Simulation summary

A sheet of ScCl3 was studied in revPBE, where its valence band maximum below the vacuum level equals 8.08 eV.